Ga6Te3SeS2, neutral Ga vacancy (next to 1 Ga and 3 Te) in a sheet, 36-atom cell
functional: DFT (PBEsol)
remark: doubtful
E_vac − EF: 5.29 eV